Simulation summary

r2SCAN predicts that NaMoO2(AsO4) (Pca21) has an electron effective mass along the b axis of 1.8 m_e, an electron mass parallel to the c-axis of 5.8 m_e and an electron effective mass along [100] of 11 m_e. r2SCAN+U predicts that Ba2VO4 (Pnma) has an electron effective mass along [100] of 1.7 m_e, an electron mass parallel to the c-axis of 12 m_e and an electron effective mass along the b axis of 14 m_e. r2SCAN+rVV10 gives Na2LaPrS4 (P2/m) an effective electron mass at 18° to the c direction of 0.59 m_e, an electron effective mass along the b axis of 0.60 m_e and an electron mass in a direction 18° away from the perpendicular to the b–c plane of 0.69 m_e. r2SCAN+rVV10 gives Cs2Li3I5 (C2/m) an electron effective mass along the b axis of 0.35 m_e, a me* (2° from [100]) of 0.44 m_e and an electron effective mass at 2° from the normal to the ab plane of 0.62 m_e. r2SCAN+rVV10 gives C16H12MnN2O4 (P-1) an electron effective mass at 13° from the normal to the ab plane of 1.7 m_e, a me* (14° from [100]) of 1.9 m_e and a conduction-band effective mass 15° off the ac-plane normal of 3.3 m_e. r2SCAN+rVV10 predicts that C13H23N3O3 (P1) has an effective electron mass at 17° to the c direction of 5.2 m_e, an electron m* at 25° relative to [011] of 6.7 m_e and an electron mass in a direction 12° away from the perpendicular to the b–c plane of 24 m_e. r2SCAN+U predicts that PrMnGeO5 (P-1) has an effective electron mass at 5° to the c direction of 1.1 m_e and an effective electron mass along a direction 22° from [010] of 5.2 m_e. r2SCAN gives Ag8GeS6 (Pmn21) an electron effective mass along the b axis of 0.14 m_e, an electron mass parallel to the c-axis of 0.14 m_e and an electron effective mass along [100] of 0.16 m_e. r2SCAN gives Li3Y2NpS6 (C2/m) an electron effective mass at 3° from the normal to the ab plane of 0.60 m_e and an effective electron mass m*e (⊥ to that direction) of 0.46 m_e. r2SCAN predicts that åkermanite (Ca2MgSi2O7) has an ab-plane effective electron mass of 0.49 m_e and an electron mass parallel to the c-axis of 0.56 m_e. r2SCAN gives SrAg3F6 (Cmmm) an electron effective mass along [100] of 11 m_e and an electron effective mass along the b axis of 18 m_e. r2SCAN+rVV10 gives Rb3AsBr6 (P21/c) an electron effective mass along the b axis of 1.1 m_e, an electron effective mass along [100] of 1.9 m_e and a me* (⊥ ab) of 4.5 m_e. r2SCAN+U gives KNiPaO4 (Imma) an electron effective mass along [100] of 14 m_e, an electron effective mass along the b axis of 20 m_e and an electron mass parallel to the c-axis of 44 m_e. r2SCAN+rVV10 predicts that Fr3Ca2Cl7 (I4/mmm) has an ab-plane effective electron mass of 0.40 m_e and an electron mass parallel to the c-axis of 0.53 m_e. r2SCAN+U gives VP4O12 (C2/c) an electron effective mass along [100] of 43 m_e. r2SCAN gives Cs4La3YO8 (R-3m) an ab-plane effective electron mass of 0.50 m_e and an electron mass parallel to the c-axis of 0.78 m_e.